With LDA, we obtain for a neutral vacancy on the Sb sublattice (V_Sb) (site 2 of 7) in Al3Ga4Sb7 [Cm] (calculated in a cell of 42 atoms) a theoretical occupied-unoccupied gap of 0.000 eV. With LDA, we obtain for Sn substituting for Sb in In2PSb [P-4m2] (1 in 8) a theoretical occupied-unoccupied gap of 0.000 eV.